Calculated properties

Calculations on Cd$_{2}$P$_{3}$Cl (C2/c, monoclinic) (temp. 300 K) with r2SCAN yield a lattice thermal conductivity (a) of 2.0 W/(m K), a lattice thermal conductivity (b) of 1.4 W/(m K) and a lattice thermal conductivity (c) of 2.2 W/(m K). With r2SCAN, we obtain for NaLiNb2Se4 (P-3m1) (at 300 K) a lattice thermal conductivity (a) of 11 W/(m K), a lattice thermal conductivity (b) of 11 W/(m K) and a lattice thermal conductivity (c) of 2.0 W/(m K). Calculations on MgNbOsAl (F$\bar{4}$3m, cubic) (temp. 600 K) with r2SCAN yield a lattice thermal conductivity of 6.6 W/(m K), an isotopically pure lattice thermal conductivity of 6.7 W/(m K), a lattice thermal conductivity in 100 nm grains of 5.0 W/(m K), a lattice thermal diffusivity of 2.6 mm²/s, an isochoric heat capacity of 2.59 MJ/(m³ K) and a heat capacity weighted anharmonic linewidth percent of frequency of 1.3. With r2SCAN+U+rVV10, we obtain for NiSO$_{4}$ (P2$_{1}$/m, monoclinic) (temp. 300 K) a lattice thermal conductivity of 6.1 W/(m K), an isotopically pure lattice thermal conductivity of 6.1 W/(m K), a lattice thermal conductivity in 100 nm grains of 4.4 W/(m K), a lattice thermal diffusivity of 2.6 mm²/s, an isochoric heat capacity of 2.35 MJ/(m³ K) and a heat capacity weighted anharmonic linewidth percent of frequency of 1.9. With r2SCAN, we obtain for NaZnHP$_{2}$O$_{7}$ (P$\bar{1}$, triclinic) (temp. 300 K) a lattice thermal conductivity of 1.8 W/(m K), an isotopically pure lattice thermal conductivity of 1.8 W/(m K), a lattice thermal conductivity in 100 nm grains of 1.5 W/(m K), a lattice thermal diffusivity of 0.73 mm²/s, an isochoric heat capacity of 2.41 MJ/(m³ K) and a heat capacity weighted anharmonic linewidth percent of frequency of 4.3. Calculations on NaSmTe2 (R-3m) (at 300 K) with r2SCAN+rVV10 yield a lattice thermal conductivity (a) of 2.7 W/(m K), a lattice thermal conductivity (b) of 2.7 W/(m K) and a lattice thermal conductivity (c) of 1.3 W/(m K). Calculations on NiScF$_{5}$ (C2/c, monoclinic) (temp. 300 K) with r2SCAN+U yield a lattice thermal conductivity (a) of 5.3 W/(m K), a lattice thermal conductivity (b) of 2.9 W/(m K) and a lattice thermal conductivity (c) of 2.8 W/(m K). Calculations on ZnGaAlO$_{4}$ (Imma, orthorhombic) (temp. 300 K) with r2SCAN yield a lattice thermal conductivity of 24 W/(m K), an isotopically pure lattice thermal conductivity of 24 W/(m K), a lattice thermal conductivity in 100 nm grains of 11 W/(m K), a lattice thermal diffusivity of 7.9 mm²/s, an isochoric heat capacity of 3.01 MJ/(m³ K) and a heat capacity weighted anharmonic linewidth percent of frequency of 1.2. With r2SCAN, we obtain for NaP$_{2}$ (C2/m, monoclinic) (temp. 600 K) a lattice thermal conductivity of 1.5 W/(m K), an isotopically pure lattice thermal conductivity of 1.5 W/(m K), a lattice thermal conductivity in 100 nm grains of 1.4 W/(m K), a lattice thermal diffusivity of 0.80 mm²/s, an isochoric heat capacity of 1.88 MJ/(m³ K) and a heat capacity weighted anharmonic linewidth percent of frequency of 7.5. Calculations on SrCaY4S8 (R3m) (at 300 K) with r2SCAN+rVV10 yield a lattice thermal conductivity of 4.1 W/(m K), an isotopically pure lattice thermal conductivity of 4.1 W/(m K), a lattice thermal conductivity in 100 nm grains of 2.4 W/(m K), a lattice thermal diffusivity of 2.9 mm²/s, an isochoric heat capacity of 1.40 MJ/(m³ K) and a heat capacity weighted anharmonic linewidth percent of frequency of 1.3. Calculations on NaLiAl$_{2}$Te$_{4}$ (I$\bar{4}$, tetragonal) (temp. 300 K) with r2SCAN+rVV10 yield a lattice thermal conductivity of 1.6 W/(m K), an isotopically pure lattice thermal conductivity of 1.6 W/(m K), a lattice thermal conductivity in 100 nm grains of 1.1 W/(m K), a lattice thermal diffusivity of 1.3 mm²/s, an isochoric heat capacity of 1.21 MJ/(m³ K) and a heat capacity weighted anharmonic linewidth percent of frequency of 3.7. With r2SCAN+U, we obtain for Ba$_{4}$Mn$_{3}$O$_{7}$(BO$_{3}$) (Amm2, orthorhombic) (temp. 300 K) a lattice thermal conductivity of 1.7 W/(m K), an isotopically pure lattice thermal conductivity of 1.7 W/(m K), a lattice thermal conductivity in 100 nm grains of 1.6 W/(m K), a lattice thermal diffusivity of 0.72 mm²/s, an isochoric heat capacity of 2.35 MJ/(m³ K) and a heat capacity weighted anharmonic linewidth percent of frequency of 7.5. With r2SCAN, we obtain for Na$_{2}$PtS$_{2}$ (Cmc2$_{1}$, orthorhombic) (temp. 300 K) a lattice thermal conductivity of 2.9 W/(m K), an isotopically pure lattice thermal conductivity of 2.9 W/(m K), a lattice thermal conductivity in 100 nm grains of 2.3 W/(m K), a lattice thermal diffusivity of 1.5 mm²/s, an isochoric heat capacity of 1.91 MJ/(m³ K) and a heat capacity weighted anharmonic linewidth percent of frequency of 3.4. With r2SCAN+rVV10, we obtain for Ba$_{2}$CaSe$_{3}$ (P$\bar{3}$m1, trigonal) (temp. 600 K) a lattice thermal conductivity (a) of 1.9 W/(m K), a lattice thermal conductivity (b) of 1.9 W/(m K) and a lattice thermal conductivity (c) of 1.9 W/(m K). With r2SCAN, we obtain for Sr2CaIrO6 (P21/c) (at 600 K) a lattice thermal conductivity of 1.6 W/(m K), an isotopically pure lattice thermal conductivity of 1.6 W/(m K), a lattice thermal conductivity in 100 nm grains of 1.4 W/(m K), a lattice thermal diffusivity of 0.58 mm²/s, an isochoric heat capacity of 2.83 MJ/(m³ K) and a heat capacity weighted anharmonic linewidth percent of frequency of 6.2. With r2SCAN+rVV10, we obtain for Mn$_{3}$PSe$_{8}$ (R$\bar{3}$m, rhombohedral) (temp. 300 K) a lattice thermal conductivity (a) of 21 W/(m K), a lattice thermal conductivity (b) of 21 W/(m K) and a lattice thermal conductivity (c) of 2.1 W/(m K).